With PBEsol, we obtain for cubic TiPdNiGa in F-43m a bulk modulus of 180 GPa.
With rVV10, we obtain for trigonal VMo2S3Se3 in P3m1 a bulk modulus of 46 GPa.
Calculations on cubic ZrMoV4 in F-43m with PET-OMat-S (machine-learned potential) yield a bulk modulus of 153 GPa.
With PET-OMat-S (machine-learned potential), we obtain for rhombohedral YScCS in R3m a bulk modulus of 110 GPa.